First-principles data

When Co₂Cu₃Ni₂ [Imm2, #44] is calculated with vdW-DF2, the density of states within about 0.2 eV of the Fermi level is 1.057 states/eV per atom, the spin polarisation near the Fermi level is -67.76 % and the largest spin moment on one atom is 1.531 μB.

We ran rMS-RPBEl on LaPb [I4₁/amd, #141] and found that its density of states within about 0.2 eV of the Fermi level is 0.683 states/eV per atom and its mean Fermi velocity is 5.391 10⁵ m/s.